K2CdUS4 (P2/m) by r2SCAN+rVV10 shifted to the HSE06 gap -> long-wavelength refractive index 2.16, high-frequency relative permittivity 4.66, n at 589 nm 2.26, optical anisotropy Δn in the long-wavelength limit 0.191, birefringence Δn at 589 nm 0.276, energy at which direct absorption first reaches 1 per micrometre 2.86 eV
Y2TiRh4Ge3 (P-4m2) by r²SCAN -> ε1 at 633 nm 4.8, dielectric loss factor ε″ at 633 nm wavelength 19
Mg2Pd2Ga3 (C2/m) by r²SCAN -> mean Bader effective charge QB of Mg 1.58 e, mean Bader effective charge QB of Pd -1.50 e, mean Bader effective charge QB of Ga -0.05 e
Sr4AmTi5O15 (C2/m) by r2SCAN+U -> Am 6d electron count per atom (filled states) 0.9, EF-referenced center of mass of the occupied Am 6d partial DOS -5.46 eV, Am 5f electron count per atom (filled states) 6.7, EF-referenced center of mass of the occupied Am 5f partial DOS -0.35 eV, Ti 3d electron count per atom (filled states) 1.9, EF-referenced center of mass of the occupied Ti 3d partial DOS -5.95 eV
Zr5Sn3S (P6_3/mcm) by r²SCAN -> formation energy -0.98 eV/atom
FeCuAl (P4/nmm) by r²SCAN -> logarithmic derivative of the magnetic moment with respect to volume 1.07, hydrostatic bulk modulus 138 GPa
Ba3InGaSn2 (Imm2) by r²SCAN -> average volume per atom 36.8 Å³/atom
Ni5InSi (P4/mmm) by r²SCAN -> ħω_p 4.04 eV, rms Fermi velocity ⟨v_F²⟩^(1/2) 3.39 ×10⁵ m/s, ρλ 11.9 ×10⁻¹⁶ Ω m², smallest principal plasma frequency 3.89 eV, largest intraband plasma frequency 4.34 eV, ρ0λ along the best axis 10.2 ×10⁻¹⁶ Ω m²